Simulation summary

| Formula | Symmetry | System | Method | Remark | Result |
|---|---|---|---|---|---|
| substitutional Mn on Al sites at the Σ3 (111)[1-10] STGB in CsCl-structured RuAl | - | 1.62 solute atoms per nm² | r2SCAN + Landauer transport | this method missed its lab check on pure metals' clean boundaries; the solute hardly binds there; the solute's site lies off the boundary plane; what a magnetic solute adds depends strongly on the functional; may not be converged | spin-up specific resistance 3.62 fΩ m²; spin-resolved specific resistance (spin down) 2.93 fΩ m² |
| aqueous conversion of [MoO3(C2H3O2)(C2H4O2)]⁻ (octahedral, singlet, ligand bound by 3 carboxyl O, protonated at carboxyl O) to [MoO2(C2H3O2)2(OH)(H2O)]⁻ (octahedral, singlet, ligand bound by 2 carboxyl O) | - | balanced by liquid water; ligand, in any protonation state: acetate | ωB97M-V/SMD//B3LYP-D4 with 12 explicit outer waters and a learned potential's vibrations | not checked against measurements; unsure by about 10 kJ/mol | Gibbs energy change under standard-state conditions at 25 °C 7.0 kJ/mol |
| Mo3Al | Pm-3n | H migration by the interstitial mechanism, at the highest saddle for diffusion in three dimensions, H next to 1 Al and 3 Mo | r²SCAN | rough, from a coarse k-mesh | Ω_rel 3.0 Å^3 |
| Co_n (n = 6) on an α-cristobalite SiO2(101) slab carrying 4.9 surface Si-CH3 units per nm² | - | - | r2SCAN+rVV10 | this method missed its lab check; reactions weren't searched for, so a lower one may exist | energy of the surface-bond-breaking configuration relative to the lowest-energy intact configuration -0.81 eV |
| the gas-phase dissociative ionization e⁻ + CH2FCHF2 → CH2FCHF + F⁺ + 2 e⁻ | - | parent molecule: 1,1,2-trifluoroethane | B2GP-PLYP-D3(BJ)//ωB97X-D3(BJ) | this method's mean absolute error is over its lab check's limit | thermochemical reaction threshold ΔE(0 K) 22.33 eV |
| amorphous InGaZnO4 (cooled at 270 K/ps) | - | Zn atom (neighbours O at 1.83, 1.88 and 1.97 Å; nearest metal Zn at 2.80 Å; 2.24 Å from the defect) at interstitial H (charge +1; as a hydroxyl; nearest metals Zn at 2.2 Å, Ga at 2.4 Å, Zn at 2.6 Å, Zn at 2.7 Å and In at 2.7 Å) | r²SCAN | not checked against measurements; a learned potential made the glass; without the cell's charged background, about 0.2 eV higher per unit of positive charge; with the core hole its sign may differ | initial-state ΔBE(Zn 1s) vs. the Zn mean in the defect-free film 1.36 eV; change in the atom's initial-state Zn 1s binding energy on introducing the defect 0.72 eV |
| the reaction MoOCl4* → MoCl4* + O* on Mo(110) precovered with 7.1 CH3 per nm² | - | 1.12 nm² cell | rev-vdW-DF2 | this method missed its lab check on clean surfaces' barriers; the layer rearranges into a higher form than its reference, and a lower one may exist; the barrier may be too high, as the path starts above the reactants' lowest state | ETS − EIS, with the adsorbed reactant as initial state 0.82 eV |
| amorphous Ga-Zn oxide (Ga:Zn = 1:2) | - | H atom (neighbours Ga at 1.66 Å (which has 4 O), Zn at 1.78 Å (3 O); nearest O at 2.56 and 2.65 Å) at an O vacancy holding one H (charge 0; as H on metal; the missing O was bonded to 2 Ga and 1 Zn; nearest metals Zn at 1.9 Å, Ga at 2.0 Å, Ga at 2.0 Å, Zn at 2.5 Å and Ga at 3.3 Å) | r²SCAN | a learned potential made the glass; it may ionize in a larger cell; this form is never the stable one in HSE06 | integrated s spin density within the atom's PAW sphere 0.014 electrons |
| CCHO(ads) → CCO(ads) + H(ads) on the Ir(211) surface | - | - | harmonic transition-state theory on optB88-vdW//rev-vdW-DF2 | the same calculation in rev-vdW-DF2 missed its lab check on barriers | log10 of the rate constant of the forward reaction in s⁻¹ at 200 °C 7.2; log10 of the rate constant of the forward reaction in s⁻¹ at 300 °C 8.4; log10 of the rate constant of the forward reaction in s⁻¹ at 400 °C 9.3; log10(k_rev/s⁻¹) at 300 °C, per site at unit coverages 5.4 |
| monoclinic ordered In0.125Al0.875N | Cm, #8 | substitutional Co on the In site, an ordered alloy, with chemical potentials relative to the elements of -0.07 eV for Co and 0 eV for In | r2SCAN with HSE06 band edges | not checked against measurements | defect formation energy at the valence band maximum (q = +2) -0.77 eV; defect formation energy at the valence band maximum (q = +1) -0.19 eV; defect formation energy at the valence band maximum (q = 0) 0.95 eV; defect formation energy at the valence band maximum (q = -1) 3.40 eV; defect formation energy at the valence band maximum (q = -2) 8.68 eV; formation energy with the Fermi level at midgap 0.95 eV |
| monoclinic Ga2O3 | - | complex of substitutional Ge on the Ga site and a Ga-site vacancy, charge -1, spin 1/2, on the Ga site with 4 O at a mean 1.84 Å and the Ga site with 4 O at a mean 1.84 Å, about Cs symmetry, nucleus: Ga with 6 O at 1.91 to 2.05 Å, 2.05 Å from the atom with the most spin, mean of 2 alike | HSE | this charge is never the stable one | e²qQ/h for ⁶⁹Ga 11.7 MHz; η 0.48; spin density integrated over the atom's Voronoi cell -0.005 electrons; PAW-sphere s spin population of the atom -0.005 electrons; Np↑ − Np↓ in the atom's PAW sphere -0.005 electrons; d-orbital spin population in the atom's PAW sphere 0.003 electrons |
| gas-phase dissociation RhCp(NH3)⁺ → Rh(NH3) + Cp⁺ | - | - | ωB97M-V//ωB97X-D3(BJ) | not checked against measurements | dissociation energy at 0 K 5.87 eV |
| IrAl | Pm-3m | randomly placed interstitial O atoms, 6.1 per 100 lattice sites | r2SCAN on PBEsol geometries | a cell changed shape, which a film might not allow; not fully relaxed | approximate percentage of the projected density of states at EF on Ir atoms 96 %; approximate percentage of the projected density of states at EF on Al atoms 2 %; approximate percentage of the projected density of states at EF on O atoms 2 % |
| dissociative electron ionisation of an isolated GeH(NH2)2 molecule into GeH(NH2)⁺, neutral NH2 and 2 outgoing electrons | - | - | B2GP-PLYP-D3(BJ)//ωB97X-D3(BJ) | not checked against measurements | thermochemical reaction threshold ΔE(0 K) 10.50 eV |
| cubic indium antimonide InSb | F-43m, #216 | antiphase boundary with (110) as its boundary plane, after sliding sideways from the ideal structure, under 2% tensile biaxial strain in the plane | r²SCAN | - | normal displacement across the fault (positive for expansion) 0.035 Å |
| the reaction Ru(CH2CHCHCH2)(PhEt)* + O* → Ru(cyclo[C(CHCH3)CHCHCHCHCH])(CH2CHCHCH2)* + OH* on Ru(10-11) | - | PhEt: ethylbenzene | RPBE//rev-vdW-DF2 | this method puts whole depositions too far uphill; a bond is so stretched that an adsorbate may be little more than its pieces | surface reaction energy ΔE, each adsorbate in its own cell 0.20 eV |
| gaseous SrCp | - | name: (cyclopentadienyl)strontium | PBE0-D3(BJ)//ωB97X-D3(BJ) | not checked against measurements | vertical ionization potential 4.93 eV; first adiabatic ionization energy 4.86 eV; vertical EA 0.65 eV; EA (adiabatic) 0.72 eV; vertical electron detachment energy of the anion 0.75 eV |
| ruthenium atom replacing selenium in a free-standing 2H-WSe2 monolayer | - | - | rev-vdW-DF2 | a lower bound, as the guest's own compounds aren't counted; not checked against measurements | neutral defect formation energy under W-rich conditions, with μ_Ru referenced to hcp Ru 3.96 eV; neutral defect formation energy under Se-rich conditions, with μ_Ru referenced to hcp Ru 4.70 eV |
| CHCCHCC* → CCCHCC* + H* on Al/Co-terminated CoAl(110) | - | - | harmonic transition-state theory on optB88-vdW//rev-vdW-DF2 | the same calculation in rev-vdW-DF2 missed its lab check on barriers | log10 of the rate constant of the forward reaction in s⁻¹ at 200 °C 3.4; log10 of the rate constant of the forward reaction in s⁻¹ at 300 °C 5.2; log10 of the rate constant of the forward reaction in s⁻¹ at 400 °C 6.4; log10(k_rev/s⁻¹) at 300 °C, per site at unit coverages 5.9 |
| Si(001)-(2×1) with all other surface sites capped by H | - | reaction SiH3* → SiH* + H2(g) (elimination from an adsorbed fragment; the group's H leaves with one of its own H atoms) at the two atoms of one dimer (Ge-SiH3 and Ge-H), 2.36 nm² cell | transition-state theory on r2SCAN+rVV10 | not checked against measurements | log10 of k in 1/s for the activated step at a temperature of 400 °C -2.2; log10 of k in 1/s for the activated step at a temperature of 600 °C 1.4; log10 of k in 1/s for the activated step at a temperature of 800 °C 3.6; log10 of k in 1/s for the activated step at a temperature of 1000 °C 5.2 |
| stack of two identically oriented WS2 monolayers with an interlayer registry halfway between AbA BcB and AbA CaC | - | under a vertical pressure of 4 GPa, sites lettered from the bottom, anions in capitals | optB86b-vdW | not checked against measurements; sensitive to the choice of valence shells | enthalpy relative to AbA BcB stacking 37.15 meV per unit cell; interlayer distance between facing atomic planes 2.839 Å |
| NaCl-type MgO | - | (111) film clamped to the lattice of VN, space group R-3m, pseudocubic axes a ≤ b ≤ c | LDA | not checked against measurements | unit cell parameter a 4.099 Å; cell parameter along the b axis 4.099 Å; cell parameter along the c axis 4.099 Å; V/f.u. 17.20 Å^3; max. cell-angle deviation from 90° 1.5 degrees |
| beta-Si3N4 | P63/m | Mn on Si's site, charge 0, spin 3/2, about Cs symmetry | DD-PBE0 on HSE06 geometries | - | total net spin on manganese atoms 2.80 electrons; total net spin on nitrogen atoms 0.11 electrons; total net spin on silicon atoms 0.08 electrons |
| hexagonal BN | - | Li at an interstitial site | HSE | a lower state may be missing; this method missed its lab check on levels | luminescence band width at 300 K for capture of a hole by the defect with charge 0 0.74 eV |